{"compound": "gaseous Bi(vinyl)2", "system": "name: divinylbismuth", "method": "ωB97M-V//ωB97X-D3(BJ)", "energy of the relaxed cation relative to the cation at the neutral geometry [eV]": -0.06, "E(anion//anion) − E(anion//neutral) [eV]": -0.07}
{"compound": "gaseous Zn(OiPr)", "system": "name: isopropoxozinc", "method": "ωB97M-V//ωB97X-D3(BJ)", "remark": "the ion is at best metastable", "energy of the relaxed cation relative to the cation at the neutral geometry [eV]": -0.15}
{"compound": "gaseous SbBr", "system": "name: antimony monobromide", "method": "ωB97M-V//ωB97X-D3(BJ)", "energy of the relaxed cation relative to the cation at the neutral geometry [eV]": -0.08, "E(anion//anion) − E(anion//neutral) [eV]": -0.12}
{"compound": "gaseous LaI3", "system": "name: lanthanum triiodide", "method": "ωB97M-V//ωB97X-D3(BJ)", "energy of the optimised, rearranged cation relative to the vertically ionised molecule [eV]": -1.02, "E(anion//anion) − E(anion//neutral) [eV]": -0.23}